Cu2GaAlS4 [I-4] was studied in DD-r2SCANH with spin-orbit coupling, where its calculated energy gap equals 2.88 eV.
TaBSe [R-3m] was studied in r2SCAN+rVV10, where its equilibrium crystal shape (ECS) elongation equals 1, its flatness of the equilibrium crystal shape equals 6.08, its fraction of the Wulff shape covered by the predominant {hkl} family equals 74 %, its Wulff-averaged surface energy equals 0.501 J/m2, its E_form (5 nm NP) equals -0.783 eV/atom and its sphericity of the Wulff shape equals 0.57.